compound, space group, system, theory, result
RbBr₃, "Pnma, orthorhombic", -, r2SCAN, "electronic permittivity 3.42; lowest optical vibration at Γ 26 cm⁻¹; highest vibration at Γ, with the longitudinal shift 231 cm⁻¹"
CaPoF₆, "P1, triclinic", -, r2SCAN, net moment 0.00 μB per atom
Li2ZnCl4, I-42m, -, r2SCAN+rVV10, static permittivity 4.5
PtPd₂Ca₃P₃, "P-62m, hexagonal", -, r2SCAN, energy of formation -1.17 eV per atom
Pb₂AgSbTe₄, "Cmmm, orthorhombic", -, r2SCAN+rVV10, energy of formation -0.25 eV per atom
Zn₃Sc₂Ge, "R-3m, rhombohedral", -, PBEsol, calculated band gap 0.00 eV
Na3NbS4, I-43m, -, r2SCAN+D3, volume 22.0 Å³ per atom
RhScLu₂C₄, "Immm, orthorhombic", -, r2SCAN, volume 12.5 Å³ per atom
Zr₃KC₂O₂, "P3m1, trigonal", "wavelength: 633, thickness: 10", PBEsol, yellowness b* 4; chroma C* 17; share of sunlight that a flat surface absorbs 59 %; transmittance of daylight through a film 10 nm thick 59 %; width of the hyperbolic range of photon energy 0.93 eV; contrast of the reflectance between polarisations at 633 nm 11 points
Nb₃ScS₈, "P-3m1, trigonal", -, "r2SCAN, from the optical spectrum", plasma energy of the free electrons 3.06 eV
Cd₂Au₄Ca, "I4/mmm, tetragonal", -, r2SCAN, energy of formation -0.49 eV per atom
InKO₂, "R-3m, rhombohedral", -, G0W0 with spin-orbit coupling, calculated band gap 4.32 eV
CaBa₂SeO₆, "Fm-3m, cubic", -, r2SCAN, density 5.89 g/cm³; energy above competing phases -58 meV/atom; cohesive energy 4.95 eV/atom
AgAlO2, P63/mmc, -, r2SCAN, density-of-states mass of the electrons 0.65 mₑ; electron mass in the lightest direction 0.27 mₑ; electron mass in the heaviest direction 1.062 mₑ; electrons' distance to the next band at their edge 1.69 eV; density-of-states mass of the holes 17.366 mₑ; hole mass in the lightest direction 2.596 mₑ
HgNa₄P₂, "R-3m, rhombohedral", -, "r2SCAN, of the electrons alone, at long wavelengths", birefringence 0.636; refractive index 2.302
InYSb₂O₈, "P2/c, monoclinic", -, "a calculation of effective masses (r2SCAN on HSE06's structure, without spin-orbit coupling)", distance from the holes' edge to the other spin's 0.00 eV